{"compound": "Ru (ruthenium)", "space_group": "P63/mmc, no. 194", "system": "interstitial carbon atom at an I₁-type stacking fault on (0001)", "method": "r2SCAN", "remark": "not checked against measurements", "segregation energy (on the lowest site in the fault, negative if bound) [eV]": -0.901}
{"compound": "clean TiN(100) surface", "system": "reaction Ru(EtCp)(dmpd) → Ru(EtCp)* + dmpd* (Ru(EtCp)(dmpd) = (2,4-dimethylpentadienyl)(ethylcyclopentadienyl)ruthenium) at a full inhibitor layer of butylphosphonic acid (bound by BuPO3H2 → PC4H10O3* + ½ H2; 5.6 per nm²), less one molecule per cell,, 1.78 nm² cell", "method": "rev-vdW-DF2//r²SCAN+rVV10", "remark": "not checked against measurements; a surface atom is drawn up, over an unknown barrier; from a constrained structure, not a true saddle; its electronic state is in doubt", "transition-state energy (relative to the separated reactants) [eV]": 7.72, "activation barrier (from the adsorbed state) [eV]": 8.32, "shift of the transition-state energy by the inhibitor (inhibited less uninhibited surface, each at its best site) [eV]": 7.35}
{"compound": "the gas-phase dissociation Al(OEt)2 → Al(OEt) + OEt", "method": "B2GP-PLYP-D3(BJ)//ωB97X-D3(BJ)", "remark": "not checked against measurements; a structure keeps a stray imaginary mode", "bond dissociation energy at 0 K [eV]": 2.75}
{"compound": "interstitial H in amorphous In-Zn oxide (In:Zn = 1:5)", "system": "mean over sites", "method": "HISS", "remark": "a learned potential made the glass; not checked against measurements; only 9 of 24 sites gave a value; a larger cell would probably lower r2SCAN's barrier at most sites", "lowest single-hop barrier (charge -1, from H on metal to a hydroxyl) [eV]": 1.31}
{"compound": "amorphous ternary oxide containing indium and zinc in a mole ratio of 1 to 3", "system": "O atom (bonded to 1 In and 4 Zn; 2.99 Å from the defect) at an O vacancy (charge 0; the missing O was bonded to 1 In and 3 Zn; nearest metals Zn at 1.7 Å, Zn at 1.9 Å, In at 2.2 Å, Zn at 2.4 Å and Zn at 3.1 Å)", "method": "r2SCAN", "remark": "such values missed their lab check; a learned potential made the glass; it may ionize in a larger cell", "quadrupole coupling C_Q of ¹⁷O [MHz]": 1.51, "field-gradient asymmetry η": 0.68}
{"compound": "single Sc adatom on suspended graphene containing a H-passivated divacancy, one H on each of its 4 edge atoms", "method": "HSE06+rVV10 on r²SCAN+rVV10 geometries", "remark": "the same calculation in r2SCAN+rVV10 missed its lab check", "binding energy (at its deepest site, against the free atom, positive if bound) [eV]": 2.30, "energy relative to the free atom (at the transition state for passing through) [eV]": -1.23, "energy relative to an adatom on the pristine sheet (at its deepest site) [eV]": -1.10, "energy relative to an adatom on the pristine sheet (at the transition state for passing through) [eV]": -0.03}
{"compound": "the reaction SiH4* → SiH3* + H* on Ir(111) precovered with 7.8 Si per nm²", "system": "1.03 nm² cell", "method": "r²SCAN+rVV10//rev-vdW-DF2", "remark": "the same calculation in rev-vdW-DF2 missed its lab check on clean surfaces' barriers", "activation barrier from the adsorbed reactant [eV]": 0.29, "reverse activation barrier from the separately adsorbed products [eV]": 1.60, "energy of the transition state relative to the gas-phase reactant [eV]": 0.05}
{"compound": "(Ca, H) co-doped anatase TiO2 (1 Ca_Ti + 2 H_i in 16 f.u.)", "system": "lowest arrangement found, stress-free, space group C2, the ideal anatase cell's axes a ≤ b", "method": "LDA", "remark": "not checked against measurements", "lattice constant a [Å]": 3.752, "lattice constant b [Å]": 3.752, "lattice constant c [Å]": 9.693, "volume per formula unit [Å³]": 34.11, "largest deviation of a cell angle from 90° [degrees]": 0.3}
{"compound": "Ca/Si co-substituted wurtzite GaN with cation-site fractions of 16.7% Ca and 16.7% Si", "system": "(0001) film at +2% biaxial strain, one quasi-random Ga32Ca8Si8N48 cell", "method": "PBEsol", "remark": "the same calculation in r2SCAN+rVV10 missed its lab check", "optical permittivity perpendicular to c": 5.97, "optical permittivity along c": 5.98}
{"compound": "aqueous cleavage of the Si-F bond of Si(SiH3)3-F (a cluster model of silicon after a halogen's etch) by water (helped by F⁻)", "system": "3 further explicit waters, etchant at 1 mol/L, associative path", "method": "LC-ωPBE-D3(BJ)/SMD//B3LYP-D4", "remark": "this method missed its lab check", "Gibbs energy barrier at 25 °C (largest rise from the reactants or any minimum reached first, even off the path) [kJ/mol]": 55.9, "log10 of the Eyring rate per bond in s⁻¹ (25 °C, 1 mol/L of etchant)": 3.0}
{"compound": "near-interface oxygen vacancy in a-Al2O3/a-SiO2", "system": "0.6 Å into the amorphous Al2O3 from interface 1, at a site bonded to 1 Al + 1 Si", "method": "r2SCAN", "remark": "one site in one model; a lower structure may be missing; the same calculation in HSE06 missed its lab check", "transition level above valence band of amorphous Al2O3 (+2/0) [eV]": 1.78}
{"compound": "Si (silicon)", "system": "defect pair of antimony at a substitutional site and a carbon interstitial defect, charge +2, spin 1/2, about Cs symmetry, nucleus: Si with 1 C at 1.82 Å, 2 Si at 2.33 Å and 1 Sb at 2.68 Å, 1.82 Å from the atom with the most spin", "method": "DD-PBE0 on HSE06 geometries", "remark": "the isotropic part lacks core polarization", "isotropic ²⁹Si hyperfine coupling a [MHz]": 26.5, "axial ²⁹Si hyperfine coupling b (A∥ = a + 2b) [MHz]": 0.12}